First-principles data

| compound | symmetry | theory | N(E_F) [per eV per atom] |
|---|---|---|---|
| SrRh2H7 | Cmmm | r²SCAN | 0.075 |
| Ag5Si2Te7 | Cc | r2SCAN+rVV10 | 0.46 |
| Hf9Re4Fe | P63/mmc | r²SCAN | 0.70 |
| Sr2CuAuAl4 | Amm2 | r²SCAN | 0.40 |